Calculated properties

- NiCoWMn [Fmmm], -1.5% isotropic strain within the (001) plane: vdW-DF-cx (remark: doubtful: it includes the strain energy of another functional's geometry) E(ε) − E(0) 26.54 meV/atom
- Ba3In2O6 [I4/mmm], -2.4% biaxial strain in the (100) plane, other dimensions held: PBEsol E(ε) − E(0) 14.66 meV/atom, mean in-plane stress (negative in compression) -5.741 GPa